Calculated properties

1. monoclinic Fe7Co (No. 12), [001] axis strained by +3%, remaining dimensions unchanged: GGA-PBE magnetic moment 2.36 μB/atom
2. rhombohedral Li2MnTa3O8 (No. 160): GGA-PBE magnetic moment 0.30 μB/atom
3. CaFe3Ru4O12 (Im-3): r²SCAN magnetic moment 1.00 μB/atom
4. rhombohedral Hf2Nb2CrC5 (No. 160): GGA-PBEsol magnetic moment 0.16 μB/atom
5. tetragonal NaTmO2 (No. 141), (001) biaxial strain, ε = -3%: GGA-PBE magnetic moment 0.50 μB/atom
6. Ti3VO8 (Cm), -1.5% biaxial strain in the (001) plane: GGA-PBE magnetic moment 0.08 μB/atom
7. monoclinic Fe3Co2 (No. 12), (010) biaxial strain, ε = +2%: GGA-PBE magnetic moment 2.28 μB/atom
8. alpha-Sr2VO4 (No. 139), (110) biaxial strain, ε = +0.75%: SCAN magnetic moment 0.14 μB/atom